DFT results

- Ti2VPd3Ge3 (Amm2): PBEsol (remark: not the ground state; doubtful; without LO-TO splitting) highest-frequency Γ mode without LO–TO splitting 274 cm-1
- tetragonal Ca$_{2}$CuIn intermetallic (P4/mmm, no. 123): PBEsol (remark: without LO-TO splitting) highest-frequency Γ mode without LO–TO splitting 181 cm-1
- tetragonal CaZnGa$_{2}$Al intermetallic (I$\bar{4}$m2, no. 119), under biaxial strain of -1.5% in the (001) plane: HISS (remark: without LO-TO splitting) highest-frequency Γ mode without LO–TO splitting 287 cm-1
- tetragonal yttrium cobalt germanide (YCo$_{2}$Ge$_{2}$) (I4/mmm, no. 139): AM05 (remark: without LO-TO splitting) highest-frequency Γ mode without LO–TO splitting 298 cm-1